Computed values

formula	system	method	remark	IP − IP_bare (each from the bulk valence band edge and averaged over both faces) [eV]
a free-standing (001) film of 6 cation layers cut from θ (C2/m) Al2O3	indexed on a 11.8 × 2.9 × 5.6 Å cell, 2×1 cell, with 2 NH3 taken up on each face per 34 Å² cell	r2SCAN+rVV10	not checked against measurements; sensitive to the arrangement of H	-4.01
a free-standing (001) film of 6 cation layers cut from tetragonal (P42/nmc) HfO2	indexed on a 3.6 × 3.6 × 5.2 Å cell, with 4 H2O taken up on each face per 25 Å² cell	one-shot HSE06 on r2SCAN+rVV10 orbitals and geometries	not checked against measurements; the bare film is only metastable; it may have no barrier to the lower form; some molecules are loosely bound and turn easily; sensitive to the arrangement of H; only metastable	-0.77
isolated slab with 4 metal-atom layers built from bulk non-polar Pbcn Hf0.5Zr0.5O2 in the (110) orientation	orientation given in the axes of a 5.0 × 5.7 × 5.2 Å cell, Hf planes alternating with Zr planes, 2 H2O per surface, in-plane cell area 39 Å²	one-shot HSE06 on r2SCAN+rVV10 orbitals and geometries	not checked against measurements; sensitive to the arrangement of H	0.49
isolated slab with 6 metal-atom layers built from bulk non-polar Pbcn ZrO2 in the (100) orientation	top and bottom surfaces each with 1 O swapped for as many NH per 29 Å², Miller indices of the 5.0 × 5.6 × 5.2 Å cell	one-shot HSE06 on r2SCAN+rVV10 orbitals and geometries	not checked against measurements; the Pbcn crystal isn't quite a minimum; the bare film is only metastable; it may have no barrier to the lower form; sensitive to the arrangement of H; only metastable	-1.18